Simulation summary

bare monoclinic ZrO2(-111), surface Zr atom (bonded to 6 O and H; 0.9 Å below the adsorbate-free surface's top heavy atom) beside reacted B2H6 (rearranged), coverage 0.75 per nm² by r2SCAN+rVV10 (remark: other products may be lower) -> shortest Zr–O bond length 2.05 Å, length of the longest zirconium–oxygen bond 2.26 Å, zirconium–hydrogen bond length 2.17 Å